DFT results

formula  symmetry  theory  mean electron effective mass [electron masses]
Cs2AgSbI6  Fm-3m  LAK  0.21